DFT results

1. SnSi₂CGe₂ (Imm2): PET-OMAD-S (machine-learned potential) Hill-averaged shear modulus G_H 37.24 GPa, Young's modulus (Voigt–Reuss–Hill average) 98.25 GPa
2. Ga2AlAs3 (Imm2), (100) surface, 6.1 Å film: HSE06@PBE electron affinity 4.6 eV
3. WMo (Pmm2), (010) surface, 6.7 Å film: EAM (force field) surface energy per unit area 2.4 J/m2
4. NbW₂MoS₈ (P3m1), In replacing W (In_W) (site 1 of 2), site fraction 1/6: PBE+D3(BJ) N(E) within ~0.4 eV of E_F 0.285 states/eV per atom